DFT results

When WCoNi4 [No. 12] is calculated with r2SCAN, the Fermi-level density of states g(EF) in the presence of SOC is 0.64 per eV per atom and the cohesive energy with SOC is 5.07 eV per atom.
We ran r2SCAN on Ca4IrSn8 [No. 25] and found that its Fermi-level density of states g(EF) in the presence of SOC is 0.52 per eV per atom.
We ran r²SCAN+rVV10 on Rb2PbIBr6 [No. 2] and found that its Fermi-level density of states g(EF) in the presence of SOC is 0.24 per eV per atom.
When Mn2Ir5AlB2 [No. 127] is calculated with r2SCAN, the Fermi-level density of states g(EF) in the presence of SOC is 0.28 per eV per atom and the cohesive energy with SOC is 5.99 eV per atom.